DFT results

Crystal  Space group  lab value  Method  Electron effective mass [mₑ]
Ba2AlPuS5  Cmc21  -  r2SCAN+rVV10  11.00
Na3Ni2OsO6  C2/m, #12  -  r2SCAN+U  1.40
Rb2MgMnCl6  R-3m, #166  -  r2SCAN+U+rVV10  10.00
tetragonal WO3  P4/ncc, #130  WO3 (P21/c): electron mass = 0.9 m_e (298 K, approximate value)  r²SCAN  0.32
K3ZnBr5  I4/mcm, #140  -  r2SCAN+rVV10  0.41
RaSbO2Cl  Cmcm, #63  -  r²SCAN  0.84
Zn2MnV3O8  C2/m  -  r2SCAN+U  1.30
C14H21NO4  P-1, #2  -  r2SCAN+rVV10  17.00
Al(NH3)2I3  C2/m, #12  -  r2SCAN+rVV10  0.43
Ba3Sr2CaTe6  C2/m  -  r2SCAN+rVV10  0.38
Tl2BeF4  Pnma, #62  -  r²SCAN  0.68
PdAs2  C2/c  -  r²SCAN  0.21
U(PO4)F2  Pmmn, #59  -  r2SCAN+rVV10  28.00
Bi3InSe6  R3m, #160  -  r2SCAN+rVV10  0.20
Sr2Cu2TeO6Br2  P21/c, #14  -  r²SCAN  7.70
NaSnO(AsO4)  C2/c, #15  -  r²SCAN  0.39
Bi3PoCl7  P3m1, #156  -  r2SCAN+rVV10  0.53
Cs2KRuOF5  I4mm, #107  -  r²SCAN  21.00
Cs2RbKV2O7  C2/m  -  r²SCAN  4.20
C14H10F6N6  C2/c  -  r2SCAN+rVV10  5.70
La4SiO8  Pnma  -  r²SCAN  5.30
C16H12FeO2Se  P-1, #2  -  r2SCAN+rVV10  3.10
BaAg2Se2  I41/amd, #141  -  r2SCAN+rVV10  0.43
Gd2Cu2O2SeS  P4mm  -  r²SCAN  0.41